Simulation summary

Compound  Space group  Theory  Remark  Result
TiPd2In  Fm-3m, #225  PET-OMAD-S (machine-learned potential)  -  polycrystalline shear modulus in the Voigt-Reuss-Hill approximation 29.73 GPa; Young's modulus (Voigt–Reuss–Hill average) 83.70 GPa; elastic modulus C11 161.9 GPa; elastic modulus C12 145.7 GPa; elastic modulus C44 65.25 GPa; polycrystalline Poisson's ratio ν (Hill average) 0.408
Ba2Sr2Ti2Se5S3  P1, #1  DFT (PBEsol)  -  polycrystalline shear modulus in the Voigt-Reuss-Hill approximation 13.92 GPa; Young's modulus (Voigt–Reuss–Hill average) 36.34 GPa; highest phonon frequency at q = 0 for the cell used in the calculation 457.3 cm-1; E_mix (ref. BaSrTiS4 and BaSrTiSe4, both P21/m) 0.478 meV per atom; polycrystalline Poisson's ratio ν (Hill average) 0.305; isotropic aggregate V_P 3.360 km/s
PdAuZn  Cm, #8  PET-OMat-S (machine-learned potential)  -  polycrystalline shear modulus in the Voigt-Reuss-Hill approximation 37.06 GPa; Young's modulus (Voigt–Reuss–Hill average) 101.8 GPa; polycrystalline Poisson's ratio ν (Hill average) 0.374; isotropic aggregate V_P 3.769 km/s; polycrystalline transverse sound velocity 1.692 km/s; Debye temperature from elastic constants 226.6 K
MgCdO2  Pmmn, #59  DFT (PBEsol)  -  polycrystalline shear modulus in the Voigt-Reuss-Hill approximation 71.74 GPa; Young's modulus (Voigt–Reuss–Hill average) 185.7 GPa; energy difference ΔE with respect to the R-3m phase 11.43 meV per atom; polycrystalline Poisson's ratio ν (Hill average) 0.294; isotropic aggregate V_P 6.297 km/s
Hg5Se3Te2  R3m, #160  Stillinger-Weber (force field)  -  polycrystalline shear modulus in the Voigt-Reuss-Hill approximation 16.32 GPa; Young's modulus (Voigt–Reuss–Hill average) 43.88 GPa; elastic modulus C11 70.22 GPa; elastic modulus C12 36.24 GPa; elastic modulus C13 33.96 GPa; elastic modulus C33 74.36 GPa
NaMgSb  F-43m, #216  MACE-MPA-0 (machine-learned potential)  -  polycrystalline shear modulus in the Voigt-Reuss-Hill approximation 16.42 GPa; Young's modulus (Voigt–Reuss–Hill average) 43.42 GPa; elastic modulus C11 63.34 GPa; elastic modulus C12 29.51 GPa; elastic modulus C44 16.09 GPa; polycrystalline Poisson's ratio ν (Hill average) 0.323
LiRuCl6  P-1, #2  DFT (PBEsol)  -  polycrystalline shear modulus in the Voigt-Reuss-Hill approximation 11.94 GPa; Young's modulus (Voigt–Reuss–Hill average) 29.93 GPa; largest atomic spin magnetic moment 1.497 μ_B; polycrystalline Poisson's ratio ν (Hill average) 0.253; isotropic aggregate V_P 3.384 km/s; polycrystalline transverse sound velocity 1.946 km/s
GaAl2B2P5  Imm2, #44  DFT (PBEsol)  -  polycrystalline shear modulus in the Voigt-Reuss-Hill approximation 66.07 GPa; Young's modulus (Voigt–Reuss–Hill average) 165.0 GPa; polycrystalline Poisson's ratio ν (Hill average) 0.249; empirically predicted hardness H_V 9.977 GPa; isotropic aggregate V_P 8.085 km/s
Ca3Mg3La4  P2/m  PET-MAD-S 1.6 (machine-learned potential)  doubtful  polycrystalline shear modulus in the Voigt-Reuss-Hill approximation 13.50 GPa; Young's modulus (Voigt–Reuss–Hill average) 34.61 GPa; polycrystalline Poisson's ratio ν (Hill average) 0.282; isotropic aggregate V_P 3.477 km/s; polycrystalline transverse sound velocity 1.916 km/s; Debye temperature from elastic constants 196.6 K
Y3Lu3Al2O2  Fmmm, #69  MACE-MPA-0 (machine-learned potential)  -  polycrystalline shear modulus in the Voigt-Reuss-Hill approximation 53.93 GPa; Young's modulus (Voigt–Reuss–Hill average) 132.2 GPa; highest phonon frequency at q = 0 for the cell used in the calculation 362.1 cm-1; polycrystalline Poisson's ratio ν (Hill average) 0.226; isotropic aggregate V_P 4.671 km/s; polycrystalline transverse sound velocity 2.780 km/s
TaVMoRu  P4mm  PET-MAD-S 1.6 (machine-learned potential)  -  polycrystalline shear modulus in the Voigt-Reuss-Hill approximation 97.02 GPa; Young's modulus (Voigt–Reuss–Hill average) 250.1 GPa; elastic modulus C11 374.4 GPa; elastic modulus C12 111.9 GPa; elastic modulus C13 110.4 GPa; elastic modulus C33 364.2 GPa
ScGa2N3  Imm2, #44  DFT (PBEsol)  -  polycrystalline shear modulus in the Voigt-Reuss-Hill approximation 62.56 GPa; Young's modulus (Voigt–Reuss–Hill average) 167.2 GPa; polycrystalline Poisson's ratio ν (Hill average) 0.336; isotropic aggregate V_P 7.052 km/s; polycrystalline transverse sound velocity 3.503 km/s
ZnMg3SeTe2S  Pm, #6  PET-MAD-S 1.6 (machine-learned potential)  -  polycrystalline shear modulus in the Voigt-Reuss-Hill approximation 18.68 GPa; Young's modulus (Voigt–Reuss–Hill average) 49.20 GPa; highest phonon frequency at q = 0 for the cell used in the calculation 327.8 cm-1; E_mix (ref. ZnMg3SeTe3 and ZnMg3SeS3, both Pmm2) 23.84 meV per atom; polycrystalline Poisson's ratio ν (Hill average) 0.317; isotropic aggregate V_P 4.288 km/s
CaZn7O8  P3m1, #156  SevenNet-l3i5 (machine-learned potential)  -  polycrystalline shear modulus in the Voigt-Reuss-Hill approximation 33.14 GPa; Young's modulus (Voigt–Reuss–Hill average) 90.97 GPa; elastic modulus C11 166.6 GPa; elastic modulus C12 103.7 GPa; elastic modulus C13 91.42 GPa; elastic modulus C33 165.7 GPa
MgZn4  I4/m, #87  MACE-MPA-0 (machine-learned potential)  -  polycrystalline shear modulus in the Voigt-Reuss-Hill approximation 12.48 GPa; Young's modulus (Voigt–Reuss–Hill average) 34.78 GPa; elastic modulus C11 78.52 GPa; elastic modulus C12 43.87 GPa; elastic modulus C13 42.56 GPa; elastic modulus C33 74.05 GPa
MgLa2Zn3Al4  P-4m2, #115  PET-MAD-S 1.6 (machine-learned potential)  -  polycrystalline shear modulus in the Voigt-Reuss-Hill approximation 38.06 GPa; Young's modulus (Voigt–Reuss–Hill average) 96.10 GPa; elastic modulus C11 108.9 GPa; elastic modulus C12 39.90 GPa; elastic modulus C13 53.37 GPa; elastic modulus C33 95.60 GPa